DFT results

According to r2SCAN, Ni$_3$Co (R$\bar{3}$m) (ε$_{biax}$ = +0.8% in the (0001) plane) has a mean atomic volume of 10.7 Å3/atom.
According to LDA, SnAu$_8$Si (P$\bar{4}$2m) has a mean atomic volume of 18.7 Å3/atom.